Calculated properties

NiRhAl4 (P4/mmm) / vdW-DF-cx (remark: doubtful: it includes the strain energy of another functional's geometry) / E_mix (ref. RhAl₂ and NiAl₂, both Fm-3m): 6.011 meV per atom